Calculated properties

We ran HSE06 on the complex formed by an interstitial Cr atom and a substitutional Au atom in diamond cubic Si (space group Fd-3m, No. 227) (charge -1, spin 2, about Cs symmetry, nucleus: Si with 4 Si at 2.36 Å, 6.08 Å from the atom with the most spin, mean of 2 alike) (remark: sensitive to the k-mesh; the isotropic part lacks core polarization) and found that its ²⁹Si isotropic hyperfine coupling constant is 5.67 MHz and its anisotropic ²⁹Si hyperfine constant b (A∥ = a + 2b) is 0.71 MHz.

When the complex formed by Mg on the Si site and As on the Si site in 4H-SiC (4H polytype, charge +1, spin 1, on the hexagonal site of Si and the quasi-cubic site of Si, about Cs symmetry, nucleus: Si with 4 C at 1.86 to 1.90 Å, 1.86 Å from the atom with the most spin) is calculated with r²SCAN on HSE06 geometries (remark: the isotropic part lacks core polarization), the ²⁹Si isotropic hyperfine coupling constant is 13.9 MHz and the anisotropic ²⁹Si hyperfine constant b (A∥ = a + 2b) is 0.13 MHz.

We ran DD-PBE0 on HSE06 geometries on the complex formed by Ge on the Si site and Ga on the Si site in alpha-quartz SiO2 (charge 0, spin 1/2, about C1 symmetry, nucleus: Si with 4 O at 1.60 to 1.62 Å, 3.62 Å from the atom with the most spin) (remark: HSE06, which gave the structure, may spread the hole too far; the isotropic part lacks core polarization) and found that its ²⁹Si isotropic hyperfine coupling constant is 1.05 MHz and its anisotropic ²⁹Si hyperfine constant b (A∥ = a + 2b) is -0.32 MHz.